Simulation summary

lone Al adatom at a step of Au(100) whose edge runs along a close-packed row; r2SCAN+rVV10; nearest-neighbor Au distance at the step foot: 2.51 Å; atoms-in-molecules (Bader) charge at the step foot: 1.72 e; absolute Hirshfeld spin magnetic moment at the base of the step: 0.00 μ_B